Computed values

- adsorbed CHC(C)O on Mo(321): rev-vdW-DF2 net charge of the adsorbed species by Bader analysis -2.08 e, ΔΦ upon adsorption (1 adsorbate per 1.11 nm²) 0.13 eV, top harmonic vibrational frequency of the adsorbed species 2929 1/cm
- CH₃ adsorbed on Ru(0001) in the presence of 1.3 preadsorbed ethylbenzene molecules per nm², 1.59 nm² cell, PhEt: ethylbenzene: rev-vdW-DF2 net charge of the adsorbed species by Bader analysis -0.33 e, ΔΦ (after minus before adsorption) -0.14 eV, top harmonic vibrational frequency of the adsorbed species 2779 1/cm
- Hf(NMe2)4 adsorbed on hydroxylated wurtzite ZnO(10-10), with 3.0 terminal OH, 3.0 bridging OH and 3.0 H2O per nm², coverage 0.75 per nm², intact: r2SCAN+rVV10 (remark: at best metastable, as a reacted form is lower in r2SCAN+rVV10) net charge of the adsorbed species by Bader partitioning 0.08 e, ΔE_vac on adsorption 0.12 eV
- RhCl(CO)₂ adsorbed on B-precovered Rh(111) with 23.8 B atoms per nm², periodic surface cell of 1.01 square nanometres: rev-vdW-DF2 (remark: the surface itself rearranges; an adsorbed state may be short-lived; it may split as it lands; the layer has a lower arrangement that the search missed) net charge of the adsorbed species by Bader analysis -0.84 e, ΔΦ (after minus before adsorption) 0.29 eV, top harmonic vibrational frequency of the adsorbed species 1897 1/cm